Computed values

RuRh₂(112̄0) (No. 164) (6.7 Å film) was studied in BLYP, where its density of states within about 0.2 eV of the Fermi energy equals 1.576 states/eV per atom.